compound; theory; remark; rate per path of hopping along the step's foot (25 °C) [s⁻¹]; rate per path of hopping along the step's foot (100 °C) [s⁻¹]; rate per path of hopping along the step's foot (250 °C) [s⁻¹]; rate per path of hopping along the step's foot (400 °C) [s⁻¹]
a single Pt adatom at an A step (with a square microfacet) of Cu(111); transition-state theory on r2SCAN+rVV10; "this method missed its lab check on barriers; the adatom is metastable, as it's lower once it enters or rearranges the surface"; 4000; 240000; 2.5e+07; 3.3e+08